Simulation summary

We ran ωB97M-V/SMD//B3LYP-D4 on the wet-etch step in which H3PO4 in water breaks the Si-O bond of the SiO2 cluster model Si(OH)2F-OSi(OH)3 (no further explicit waters, etchant at 1 mol/L, associative path) (remark: this method missed its lab check) and found that its gas-phase ΔE_el part of the activation Gibbs energy at 25 °C is -45.4 kJ mol⁻¹, its solvation part of ΔG_act (continuum model, T = 25 °C) is 46.8 kJ mol⁻¹, its ZPE correction to the activation free energy at 25 °C is 3.2 kJ mol⁻¹, its thermal enthalpy contribution to ΔG‡ at 25 °C is -4.1 kJ mol⁻¹ and its activation entropy term −TΔS‡ at 25 °C is 60.6 kJ mol⁻¹.

We ran ωB97M-V/SMD//B3LYP-D4 on Ta–O bond scission in aqueous TaO(OH)2-OTaO(OH)2, a molecular model of Ta2O5, by H2O with the aid of NH3 (3 further explicit waters, etchant at 1 mol/L, hydrolysis) (remark: this method missed its lab check; rough, as its top isn't a saddle; the metal has fewer neighbors than in many solids, so may react far more easily than its film; the metal may hold too few waters; ωB97M-V's barriers on metals are below measured ones; forms with a further bridge, which can be much lower, were left out) and found that its gas-phase ΔE_el part of the activation Gibbs energy at 25 °C is 177.3 kJ mol⁻¹, its solvation part of ΔG_act (continuum model, T = 25 °C) is -114.8 kJ mol⁻¹, its ZPE correction to the activation free energy at 25 °C is 0.8 kJ mol⁻¹ and its thermal enthalpy contribution to ΔG‡ at 25 °C is -2.9 kJ mol⁻¹.